DFT results

- TiNb5Mn6 [Immm]: r2SCAN shear modulus 105 GPa, Young's modulus 272 GPa, Poisson ratio 0.30, density 8.33 g/cm³, hydrostatic bulk modulus 226 GPa, universal anisotropy index 0.78
- ZnFe2F6 [P42/mnm]: r²SCAN+U Neel temperature 15 K, mean field temperature 31 K, Curie Weiss temperature -33 K, magnon bandwidth 4.0 meV, fastest magnon speed 1.4 km/s, slowest magnon speed 0.30 km/s
- Ho2HfS5 [Pnma]: r2SCAN volume 20.0 Å³/atom
- LaMg2In [F-43m]: r2SCAN unscreened plasma energy of free electrons 3.39 eV, lowest plasmon 11.22 eV, sunlight absorbed by an opaque piece 37 %, daylight through a 10 nm film 15 %, mean interband ε2 from 800 to 2500 nm 40
- diamminecadmium chloride [C2/m]: r²SCAN+rVV10 shifted to the HSE06 gap onset of direct absorption at 1 per μm 5.56 eV, theoretical onset above band gap 0.48 eV, onset of direct absorption at 10 per μm 6.49 eV, direct absorption at 589 nm 0.00 per μm, efficiency of an ideal solar cell 0.5 μm thick by direct absorption 0.0 %
- HfNb2As [Cmcm]: r2SCAN plasma frequency 3.70 eV, rms Fermi velocity 4.78 ×10⁵ m/s, resistivity times mean free path 18.0 ×10⁻¹⁶ Ω m², lowest plasma frequency 3.61 eV, highest plasma frequency 3.84 eV, resistivity times mean free path along best axis 17.7 ×10⁻¹⁶ Ω m²
- Ag4Sn2Te5 [R-3m]: r²SCAN+rVV10 colour CIELAB (L*) 77, colour CIELAB (a*) -1, colour CIELAB (b*) -4, colour CIELAB (C*) 5
- BiAuSnTe3 [P2_1/m]: r²SCAN+rVV10 distance to the next valence band 0.18 eV